amorphous SiO2 with 4.1 OH per nm², band of the antisymmetric Si-C stretch of CH3 bonded to Si (mixed with the rock of CH3 bonded to Si; skeletal bend at Si bonded to two C, N and O; one mode per cell) at the reacting site after the step O-H* + SiMe3(NEt2) → O-SiMe2(NEt2)* + CH4, 1.5 nm² cell
functional: GGA-PBEsol
remark: such values missed their lab check in r2SCAN+rVV10; one small patch, and a learned potential made the glass; the product may have lower forms
harmonic wavenumber: 785 cm-1

AlN(10-10), with one OH on each top Al and one H on each top N, band of the umbrella of CH3 bonded to Si (3 modes per cell) at the reacting site after the step O-H* + SiMe3(NMe2) → O-SiMe3* + HNMe2, 0.9 nm² cell
functional: r2SCAN+rVV10
remark: the product may have lower forms
harmonic wavenumber (intensity-weighted mean): 1255 cm-1
harmonic wavenumber with D in place of H: 1000 cm-1

(2×1)-reconstructed Si(001) with all other surface sites left bare, band of the antisymmetric Ge-Si stretch of SiH bonded to two Ge and Si (mixed with the motion of the slab's own bonds; one mode per cell) at the reacting site after the step SiH2* → SiH* + H* (bridging neighbouring atoms of two dimers in one row (Ge and Ge)), in-plane cell area of 2.4 nm²
functional: rev-vdW-DF2
remark: the product may have lower forms
harmonic wavenumber: 330 cm-1

bare tungsten (110) substrate, band of the C-H stretch of CH3 bonded to N (the lower in wavenumber of 2 such; 2 modes per cell) at the reacting site after the step SiMe3(NMe2) → SiMe3* + NMe2*, in-plane cell area of 1.1 nm²
functional: GGA-PBEsol
remark: such values missed their lab check in r2SCAN+rVV10; the product may have lower forms
harmonic wavenumber (intensity-weighted mean): 2745 cm-1

zinc-blende ZnSe (F-43m), In on Zn's site next to N on Se's site, charge 0, C3v symmetry, local vibrational mode: the 2nd highest of 2, 2-fold degenerate
functional: RPBE at r2SCAN's lattice
harmonic wavenumber (64-site cell, one k-point): 510 cm-1

bare (0001) surface of α-Al2O3, band of the antisymmetric Al-O stretch of O bonded to three Al and Hf (mixed with the symmetric Hf-O stretch of O bonded to three Al and Hf; Al-O stretch of O bonded to three Al and Hf; the higher in wavenumber of 2 such; one mode per cell) at the reacting site before the step HfCl3* → HfCl2* + Cl* (earlier: HfCl4 dissociates at its bond to Cl), in-plane cell area of 1.4 nm²
functional: GGA-PBEsol
remark: such values missed their lab check in r2SCAN+rVV10; other bonds also changed, which the equation doesn't show
harmonic wavenumber: 779 cm-1

hexagonal La2O3, Ge_La–H_i, charge +2, C1 symmetry, local vibrational mode: the 2nd highest of 3 found about its light atoms, a bend or wag of H across its bond to O
functional: r²SCAN
harmonic wavenumber: 840 cm-1
harmonic wavenumber (D in place of the defect's H): 606 cm-1

zinc-blende Si0.5Ge0.5, B_Si–O_i, an ordered alloy, charge -1, C1 but nearly Cs symmetry, local vibrational mode: the 5th highest of 6, mainly a stretch of Ge-O
functional: r²SCAN
remark: the structure may be metastable in r2SCAN
harmonic wavenumber: 480 cm-1
harmonic wavenumber (¹⁸O in place of ¹⁶O at the defect's O): 473 cm-1
harmonic wavenumber (³⁰Si in place of ²⁸Si at a Si 1.60 Å from the defect's O): 472 cm-1